First-principles data

Formula & Space group & Functional & Result & experiment \\
\hline
TaZrTi$_{2}$N$_{4}$ & C2/m & r²SCAN+D3(BJ) & DOS within ~0.2 eV of E$_{F}$ 0.401 states/eV per atom & - \\
cubic SrTiO3 & Pm-3m & RPBE & ν (Hill average) 0.222; longitudinal wave velocity of the polycrystalline aggregate 7.708 km s⁻¹; polycrystalline transverse sound velocity 4.609 km s⁻¹; Debye temperature from elastic wave velocities 653.3 K & Poisson's ratio = 0.232 (bulk), longitudinal speed of sound = 8.03 km/s (perovskite structure, polycrystal), transverse speed of sound = 4.78 km/s (perovskite structure, polycrystal), Debye temperature = 490 K \\